Computed values

An O atom (bonded to 1 In, 1 Ga and 2 Zn; to 1 In and 3 Zn without the defect; 3.68 Å from the defect) at an O vacancy holding one H (charge -1; as H on metal; the missing O was bonded to 1 Ga and 2 Zn; nearest metals Ga at 1.6 Å, Zn at 2.4 Å, Zn at 2.8 Å, Zn at 3.3 Å and Ga at 3.3 Å) in amorphous InGaZnO4 of low density (5.53 g/cm³) was studied in HSE06 on r2SCAN geometries (remark: such values missed their lab check; a learned potential made the glass; metals trap two of the electrons, and in HSE06 such forms are almost never as stable as charge +1), where its C_Q (e²qQ/h) of ¹⁷O equals -1.74 MHz.